Computed values

transition-state theory on HSE06-D3(BJ)//r2SCAN+rVV10 run on α-cristobalite SiO₂(101) slab terminated by 4.9 single Si–OH groups per nm² of surface, etch step (*O)SiF(CH3)2 + HF(g) → *OH + SiF2(CH3)2(g) (HF breaking the last Si-O back bond), supercell cross-section 1.63 nm² (remark: r2SCAN+rVV10 missed its lab check on barriers) finished: log10 of the rate of passage through the TS in s⁻¹ per free site from the gas-phase reactant at 1 Torr and 25 °C = -8.5, log10 of the rate of passage through the TS in s⁻¹ per free site from the gas-phase reactant at 1 Torr and 250 °C = -3.7, log10 of the rate of passage through the TS in s⁻¹ per free site from the gas-phase reactant at 1 Torr and 600 °C = -1.1, base-10 logarithm of the first-order rate constant in s⁻¹ for reaction of the adsorbed reactant at 25 °C = -7.8, base-10 logarithm of the first-order rate constant in s⁻¹ for reaction of the adsorbed reactant at 250 °C = 1.2, base-10 logarithm of the first-order rate constant in s⁻¹ for reaction of the adsorbed reactant at 600 °C = 6.0